Simulation summary

ωB97M-V//ωB97X-D3(BJ) run on gas-phase dissociative electron attachment e⁻ + ZnH(NEt2) → Zn(NEt2) + H⁻ (remark: not checked against measurements) finished: thermochemical threshold energy at 0 K = 2.79 eV
ωB97M-V//ωB97X-D3(BJ) run on the gas-phase dissociative electron attachment e⁻ + MoF4Cl → MoF4 + Cl⁻ (remark: not checked against measurements) finished: thermochemical threshold energy at 0 K = -1.02 eV